Simulation summary

Compound; Space group; System; Method; Remark; Result
diamond cubic silicon; Fd-3m, no. 227; C(Si)–N(i) center, charge -1, Cs symmetry, local vibrational mode: the highest of 5, an asymmetric Si-N-Si stretch; r²SCAN; -; "wave number within the harmonic approximation 1263 cm-1; harmonic vibrational frequency (64-site supercell, single k-point) 1279 cm-1; harmonic wavenumber after ¹⁴N → ¹⁵N isotopic substitution at the defect N atom 1228 cm-1"
amorphous SiO2 with 4.1 OH per nm²; -; "band of the torsion of OH bonded to Si (mixed with the C-C stretch of CH3 bonded to C; the higher in wavenumber of 2 such; one mode per cell) at the reacting site after the step O-H* + Hf(NEtMe)4 → O-Hf(NEtMe)3* + HNEtMe, 1.5 nm² cell"; rev-vdW-DF2; "such values missed their lab check in r2SCAN+rVV10; one small patch, and a learned potential made the glass; the product may have lower forms"; wave number (harmonic) 1026 cm-1
β-Si3N4(0001) with 6.0 NH2/nm² and 6.0 NH/nm²; -; "band of the rock of NH2 bonded to Mo (one mode per cell) at the reacting site after the step N-MoF5* + NH3 → N-MoF4(NH2)* + HF (earlier: MoF6 binds at N-H and loses F as HF; one surface proton had also moved), in-plane cell area of 1.5 nm²"; r2SCAN+rVV10; "such values missed their lab check in r2SCAN+rVV10; the product may have lower forms"; wave number (harmonic) 723 cm-1
hydroxylated m-HfO2(-111) with 2.3 terminal and 2.3 bridging OH groups per nm²; -; band of the symmetric Si-C stretch of CH3 bonded to Si (one mode per cell) at the reacting site after the step O-H* + SiMe3Cl → O-SiMe3* + HCl, in-plane cell area of 1.3 nm²; GGA-PBEsol; "such values missed their lab check in r2SCAN+rVV10; the product may have lower forms"; wave number (harmonic) 609 cm-1
(2×1)-reconstructed Ge(100) surface with each dimer capped by one OH and one H and all OH on the same side of the row; -; loss peak (mostly the O-H stretch of OH bonded to Ge) in the infrared difference spectrum (after less before, reacting groups only, field normal to the surface, 20 cm-1 line width) of the step O-H* + MoO2Cl2 → O-MoO2Cl* + HCl, in-plane cell area of 1.3 nm²; r2SCAN+rVV10; the product may have lower forms; wave number (harmonic) 3754 cm-1